Simulation summary

We ran PET-OMat-S (machine-learned potential) on Sc2Al2GaN5 [R-3m] and found that its B_0 is 213 GPa.
When rhombohedral LaFeO3 (+1% strain applied along the [11-20] axis) is calculated with DFT (LDA) (remark: doubtful: the cells may differ in a second way, such as a distortion that only some of them made, so their differences needn't come from the stated change), the net magnetization is 0.8 μ_B/atom. As measured, unstrained LaFeO3 (orthorhombic perovskite, Pnma) has a saturation moment per atom of 0.0088 μB (single crystal, in a saturating field, weak ferromagnetic moment of canted antiferromagnet).